First-principles data

Compound & Case & Method & Remark & Result \\
\hline
clean c-TaN(100), distorted & reaction HfCl4 → HfCl3* + Cl* at a full inhibitor layer of bis(dimethylamino)dimethylsilane (bound by SiMe2(NMe2)2 → SiC4H12N* + C2H6N*; 1.3 per nm²), 1.54 nm² cell & optB88-vdW//r²SCAN+rVV10 & not checked against measurements; its electronic state is in doubt; the ideal slab's distortion is peculiar to this cell & activation energy from the adsorbed state 0.73 eV; ΔE$_{rxn}$ (separated reactants → adsorbed products) -1.11 eV \\
amorphous Si$_3$N$_4$ with 4.3 NH$_2$ and 4.3 NH per 100 Å² of surface & reaction N-H* + Hf(NMe2)4 → N-Hf(NMe2)3* + HNMe2 (Hf(NMe2)4 = tetrakis(dimethylamido)hafnium) at a full inhibitor layer of phenol (bound by phenol → C6H5O* + H*; 1.7 per nm²), 1.16 nm² cell, gas at 10 Pa & transition-state theory on HSE06-D3(BJ)//r²SCAN+rVV10 & not checked against measurements; its edge-sharing tetrahedra may be unusually reactive; one patch of a glass that a learned potential made; the slab has a lower form; with estimated vibrations & activation energy of the reaction from the adsorbed state, from the local Arrhenius slope at 250 °C 0.81 eV; log10 k$_{fwd}$ (k$_{fwd}$ in s⁻¹, adsorbed reactant) at 250 °C 2.7; log10 of the back-reaction rate constant in s⁻¹ at 250 °C 10.8; log10 of the fraction of impinging molecules that react at 250 °C -5.5 \\
bare TiN(100) & reaction [C5H8N]* + Ru(EtCp)2 → EtCp* + [C5H8N]Ru(EtCp)* (Ru(EtCp)2 = bis(ethylcyclopentadienyl)ruthenium) at a full inhibitor layer of pentanenitrile (bound by BuCN → C5H8N* + ½ H2; 2.8 per nm²), less one molecule per cell,, 1.78 nm² cell, gas at 10 Pa & transition-state theory on optB88-vdW//r²SCAN+rVV10 & not checked against measurements; from a constrained structure, not a true saddle; its electronic state is in doubt; the constraint may raise the top; with estimated vibrations & log10 k$_{fwd}$ (k$_{fwd}$ in s⁻¹, adsorbed reactant) at 250 °C -14.5 \\
amorphous SiO$_2$ surface with an OH density of 4.1 nm⁻² & MoO2Cl2 adsorbed on a full inhibitor layer of phenol (bound by phenol + OH* → C6H5O* + H2O; 4.1 per nm²), 1.45 nm² cell & rev-vdW-DF2//r²SCAN+rVV10 & not checked against measurements; one patch of a glass that a learned potential made; the slab has a lower form & adsorption energy for molecular (undissociated) adsorption, negative if favorable -0.39 eV \\
amorphous HfO$_2$ surface with 6.7 F atoms per nm² & HfCl4 adsorbed, 1.19 nm² cell & transition-state theory on rev-vdW-DF2//r²SCAN+rVV10 & not checked against measurements; includes a rearrangement of the surface; one patch of a glass that a learned potential made; the slab has a lower form & Arrhenius activation energy of molecular desorption at 250 °C 1.30 eV; log10 k$_{des}$ (k$_{des}$ in s⁻¹) for desorption of the intact molecule at 150 °C 2.1; log10 k$_{des}$ (k$_{des}$ in s⁻¹) for desorption of the intact molecule at 250 °C 5.1; log10 k$_{des}$ (k$_{des}$ in s⁻¹) for desorption of the intact molecule at 350 °C 7.1; log10 k$_{des}$ (k$_{des}$ in s⁻¹) for desorption of the intact molecule at 450 °C 8.5 \\
model Ru native oxide: disordered RuO$_2$ overlayer on Ru(0001), 3.8 OH per nm² & reaction [C4H9S]* + MoCl5 → Cl* + [C4H9S]MoCl4 at a full inhibitor layer of butanethiol (bound by BuSH + OH* → C4H9S* + H2O; 3.8 per nm²), less one molecule per cell,, 1.57 nm² cell & r²SCAN+rVV10 & not checked against measurements; its electronic state is in doubt; one patch of a glass that a learned potential made; the reference layer relaxed to a lower form & ΔE, separated reactants → separated products 0.36 eV \\
bare Mo(110) & reaction C4H10N* + H2 → BuNH2 + H* at a full inhibitor layer of butylamine (bound by BuNH2 → C4H10N* + ½ H2; 5.9 per nm²), 1.54 nm² cell & rev-vdW-DF2//r²SCAN+rVV10 & r2SCAN+rVV10 missed its lab check on layers' densities and losses; a barrierless path may exist; a higher saddle may lie on the way & TS energy relative to separated reactants 0.32 eV; largest E$_a$ from a path minimum 1.54 eV \\
hydroxylated hexagonal La2O3(0001), with 10.0 OH per nm² & reaction O-H* + Hf(NMe2)4 → O-Hf(NMe2)3* + HNMe2 (Hf(NMe2)4 = tetrakis(dimethylamido)hafnium) at a full inhibitor layer of aniline (bound by aniline + OH* → C6H6N* + H2O; 3.3 per nm²), 1.20 nm² cell & rev-vdW-DF2//r²SCAN+rVV10 & not checked against measurements; a product has no bond to the surface, and might desorb; a surface atom is drawn up, over an unknown barrier; the slab has a lower form; the surface has many forms, and lower ones may exist & ΔE$_{rxn}$ (separated reactants → adsorbed products) 1.34 eV \\
Si(100)-(2×1), with one OH and one H on each dimer, and every OH on the same side of the row & reaction Si-H* + RuCp2 → Si-Ru(C5H5)* + CpH (with further changes of bonds; RuCp2 = bis(cyclopentadienyl)ruthenium), 1.18 nm² cell & rev-vdW-DF2//r²SCAN+rVV10 & not checked against measurements; the gaseous product is hardly bound there & ΔE$_{rxn}$ (separated reactants → adsorbed products) 1.35 eV \\
Cu (111), bare & reaction [C6H5S]* + Ru(tmm)(CO)3 → [C6H5S]Ru(tmm)(CO)2* + CO (Ru(tmm)(CO)3 = tricarbonyl(trimethylenemethane)ruthenium) at a full inhibitor layer of benzenethiol (bound by PhSH → C6H5S* + ½ H2; 5.4 per nm²), less one molecule per cell,, 1.48 nm² cell, gas at 10 Pa & transition-state theory on r²SCAN+rVV10 & not checked against measurements; a lower path may exist; from a constrained structure, not a true saddle; with estimated vibrations & log10 of the frequency factor for reaction of the adsorbed molecule in s⁻¹ at 250 °C 12.6; log10 k$_{fwd}$ (k$_{fwd}$ in s⁻¹, adsorbed reactant) at 250 °C -30.8 \\
Ru (0001), bare & reaction HfCl4 → HfCl3* + Cl* at a full inhibitor layer of CF3C2H4SH (bound by CF3C2H4SH → C3H4SF3* + ½ H2; 5.7 per nm²), less one molecule per cell,, 1.57 nm² cell & r²SCAN+rVV10 & not checked against measurements; the inhibitors move aside, over an unknown barrier; the reference layer relaxed to a lower form; the top may be a constrained point on the way into the layer & TS energy relative to separated reactants 0.40 eV; ΔE‡ shift of the TS level by the inhibitor (inhibited − uninhibited, best site on each) 3.21 eV \\
bare NiSi(010) slab cut from the Pnma cell with b as its shortest edge & reaction MoO2Cl2 → MoOCl2* + O*, 1.13 nm² cell & RPBE//r²SCAN+rVV10 & r2SCAN+rVV10 missed its lab check on barriers; a structure isn't fully relaxed; includes a rearrangement of the surface; other bonds change too; the adsorbed molecule has a nearly broken bond; the slab has a lower form & activation energy from the adsorbed state 1.59 eV \\
Pt (111), bare & reaction [C5H4N]* + MoO2Cl2 → Cl* + [C5H4N]MoO2Cl* at a full inhibitor layer of pyridine (bound by pyridine → C5H4N* + ½ H2; 4.2 per nm²), 1.67 nm² cell & rev-vdW-DF2//r²SCAN+rVV10 & not checked against measurements; an unconfirmed saddle & TS energy relative to separated reactants 1.11 eV \\
bare NiAl(110) slab & reaction [C4H9S]* + MoO2Cl2 → Cl* + [C4H9S]MoO2Cl at a full inhibitor layer of butanethiol (bound by BuSH → C4H9S* + ½ H2; 6.5 per nm²), 0.92 nm² cell & optB88-vdW//r²SCAN+rVV10 & not checked against measurements; a lower path may exist; an inhibitor lifts off the surface, over an unknown barrier; from a constrained structure, not a true saddle; includes a rearrangement of the surface; the top may be a constrained point on the way into the layer & TS energy relative to separated reactants 0.72 eV \\
Ge(100) (2×1) reconstructed surface with every dimer atom capped by one H & reaction MoO2Cl2 → MoO2Cl2* (in which the surface's Ge-Ge bond parts), 1.28 nm² cell, gas at 10 Pa & transition-state theory on HSE06-D3(BJ)//r²SCAN+rVV10 & r2SCAN+rVV10 missed its lab check on sticking probabilities; with estimated vibrations & log10 k$_{fwd}$ (k$_{fwd}$ in s⁻¹, adsorbed reactant) at 250 °C -1.4 \\
bare Si(100), with buckled dimers (p(2×2)) versus amorphous Si3N4 with 4.3 NH2 and 4.3 NH per nm² & initial uptake of SiHCl3 with no inhibitor, precursor at 10 Pa & transition-state theory on rev-vdW-DF2//r²SCAN+rVV10 (no better than guessing on published processes) & this method missed its lab check on sticking probabilities; first steps on ideal surfaces, not a film's selectivity; one patch of a glass that a learned potential made; the slab has a lower form; this approach missed its lab check on selectivity; uptake on Si3N4 may be too low & log₁₀ of the uptake rate on bare Si relative to that on Si$_3$N$_4$ (T = 400 °C) 1.4; log₁₀ of the uptake rate on bare Si relative to that on Si$_3$N$_4$ (T = 500 °C) 1.3; log₁₀ of the uptake rate on bare Si relative to that on Si$_3$N$_4$ (T = 600 °C) 0.6 \\
native oxide of molybdenum, modeled as amorphous MoO$_3$ with 4.1 OH per nm² & bis(ethylcyclopentadienyl)ruthenium adsorbed on a full inhibitor layer of (dimethylamino)trimethylsilane (bound by SiMe3(NMe2) + H* → SiC3H9* + C2H7N; 2.7 per nm²), 1.46 nm² cell & transition-state theory on rev-vdW-DF2//r²SCAN+rVV10 & not checked against measurements; one patch of a glass that a learned potential made; with estimated vibrations & Arrhenius activation energy of molecular desorption at 250 °C 0.58 eV; log10 k$_{des}$ (k$_{des}$ in s⁻¹) for desorption of the intact molecule at 150 °C 11.3; log10 k$_{des}$ (k$_{des}$ in s⁻¹) for desorption of the intact molecule at 250 °C 12.6 \\
W (110), bare & reaction [C6H12BO2]* + HfCl4 → Cl* + [C6H12BO2]HfCl3* at a full inhibitor layer of pinacolborane (bound by HBpin → BC6H12O2* + ½ H2; 2.7 per nm²), 1.48 nm² cell & r²SCAN+rVV10 & - & d(Hf–B) of the reacting pair at the TS 2.70 Å; d(Hf–Cl) of the reacting pair at the TS 2.62 Å; d(Cl–W) of the reacting pair at the TS 2.94 Å \\
amorphous WO$_3$ slab with a surface OH density of 4.1 per nm², modeling the native oxide on tungsten & reaction Ru(tmm)(CO)3 → Ru(tmm)(CO)2* + CO (Ru(tmm)(CO)3 = tricarbonyl(trimethylenemethane)ruthenium) at a full inhibitor layer of 3-hexyne (bound by hexyne + H* → C6H11*; 2.7 per nm²), 1.46 nm² cell & optB88-vdW//r²SCAN+rVV10 & not checked against measurements; one patch of a glass that a learned potential made & ΔE$_{rxn}$ (separated reactants → adsorbed products) 1.10 eV; ΔE, separated reactants → separated products 1.24 eV \\
a-Al$_2$O$_3$ at 7.2 OH nm⁻² with surface-bound O-Mo(PhEt)(PhEt·H)* from the bis(ethylbenzene)molybdenum + O-H* step that moves H onto a PhEt ring & reaction Mo(PhEt)(PhEt·H)* + H2 → Mo(PhEt·H)(H2)* + PhEt, 2.22 nm² cell, gas at 10 Pa & transition-state theory on optB88-vdW//r²SCAN+rVV10 & not checked against measurements; a lower path may exist; one patch of a glass that a learned potential made; the slab has a lower form; with estimated vibrations & log10 k$_{fwd}$ (k$_{fwd}$ in s⁻¹, adsorbed reactant) at 250 °C -0.1 \\
bare Co(0001) & bis(ethylcyclopentadienyl)ruthenium adsorbed on a full inhibitor layer of acetic acid (bound by AcOH → C2H3O2* + ½ H2; 6.8 per nm²), less one molecule per cell,, 1.47 nm² cell & r²SCAN+rVV10 & - & interatomic distance of the closest molecule–inhibitor hydrogen–hydrogen pair 2.15 Å; h(Ru) of the precursor above the uppermost heavy atom of the unperturbed layer 3.1 Å \\
AlN(0001), with NH2 on three in four of the top Al atoms and NH3 on the rest, carrying the product of N-H* + Ru(EtCp)(NC4H4) → N-Ru(EtCp)* + pyrrole & reaction Ru(EtCp)* + H2 → RuH* + EtCpH, 1.00 nm² cell, gas at 10 Pa & transition-state theory on r²SCAN+rVV10 & not checked against measurements; a higher saddle may lie on the way; the polar slab has an unscreened field; the precursor's own reaction is doubtful; with estimated vibrations & log10 of the frequency factor for reaction of the adsorbed molecule in s⁻¹ at 250 °C 10.2; log10 k$_{fwd}$ (k$_{fwd}$ in s⁻¹, adsorbed reactant) at 250 °C -0.8 \\